{"compound": "SrAgAsO4", "space_group": "Imma", "method": "r2SCAN", "electrons per atom (filled shells, Ag 4d)": 9.8, "band centre from the valence band top (filled shells, Ag 4d) [eV]": -2.93, "electrons per atom (filled shells, As 4s)": 0.5, "band centre from the valence band top (filled shells, As 4s) [eV]": -8.96, "electrons per atom (filled shells, As 4p)": 1.2, "band centre from the valence band top (filled shells, As 4p) [eV]": -5.11}
{"compound": "huntite-type ErAl3(BO3)4", "method": "r2SCAN", "electrons per atom (filled shells, Er 5d)": 1.1, "band centre from the valence band top (filled shells, Er 5d) [eV]": -3.16, "electrons per atom (filled shells, Al 3p)": 0.7, "band centre from the valence band top (filled shells, Al 3p) [eV]": -4.46, "electrons per atom (filled shells, B 2p)": 1.0, "band centre from the valence band top (filled shells, B 2p) [eV]": -4.72}
{"compound": "Rb2HgGeO4", "space_group": "#82", "method": "r2SCAN", "electrons per atom (filled shells, Rb 4p)": 6.0, "band centre from the valence band top (filled shells, Rb 4p) [eV]": -9.47, "electrons per atom (filled shells, Hg 5d)": 9.9, "band centre from the valence band top (filled shells, Hg 5d) [eV]": -4.95, "electrons per atom (filled shells, Ge 4s)": 0.5, "band centre from the valence band top (filled shells, Ge 4s) [eV]": -6.44}
{"compound": "TiNiRhCu", "space_group": "#47", "method": "r2SCAN", "electrons per atom (filled shells, Cu 3d)": 9.7, "band centre from the Fermi level (filled shells, Cu 3d) [eV]": -3.66}
{"compound": "BiV3O9", "space_group": "C2221", "method": "r2SCAN", "electrons per atom (filled shells, O 2p)": 4.8, "band centre from the valence band top (filled shells, O 2p) [eV]": -2.22}
{"compound": "Lu2Cu(SO4)2(TeO3)2", "space_group": "#2", "method": "r2SCAN+U", "electrons per atom (filled shells, O 2p)": 4.9, "band centre from the valence band top (filled shells, O 2p) [eV]": -2.83}
{"compound": "CaZrNi2As2", "space_group": "P63/mmc", "method": "r2SCAN", "electrons per atom (filled shells, As 4p)": 4.2, "band centre from the Fermi level (filled shells, As 4p) [eV]": -3.85}
{"compound": "Sc2MgRh", "space_group": "#123", "method": "r2SCAN", "electrons per atom (filled shells, Sc 3d)": 1.9, "band centre from the Fermi level (filled shells, Sc 3d) [eV]": -1.96, "electrons per atom (filled shells, Rh 4d)": 8.4, "band centre from the Fermi level (filled shells, Rh 4d) [eV]": -3.03}
{"compound": "LaCu2Al3", "space_group": "Cmcm", "method": "r2SCAN", "electrons per atom (filled shells, Al 3p)": 2.4, "band centre from the Fermi level (filled shells, Al 3p) [eV]": -3.41}
{"compound": "C15H14N2", "space_group": "Fdd2", "method": "r2SCAN+rVV10", "electrons per atom (filled shells, C 2p)": 2.8, "band centre from the valence band top (filled shells, C 2p) [eV]": -5.62, "electrons per atom (filled shells, H 1s)": 0.7, "band centre from the valence band top (filled shells, H 1s) [eV]": -6.34, "electrons per atom (filled shells, N 2p)": 3.3, "band centre from the valence band top (filled shells, N 2p) [eV]": -4.65}
{"compound": "C9H14Br2N4", "space_group": "P21/m", "method": "r2SCAN+rVV10", "electrons per atom (filled shells, C 2p)": 2.8, "band centre from the valence band top (filled shells, C 2p) [eV]": -5.95, "electrons per atom (filled shells, H 1s)": 0.7, "band centre from the valence band top (filled shells, H 1s) [eV]": -6.49, "electrons per atom (filled shells, N 2p)": 3.0, "band centre from the valence band top (filled shells, N 2p) [eV]": -6.60}
{"compound": "BaMgTe2O7", "space_group": "#40", "method": "r2SCAN", "electrons per atom (filled shells, O 2p)": 5.1, "band centre from the valence band top (filled shells, O 2p) [eV]": -2.33}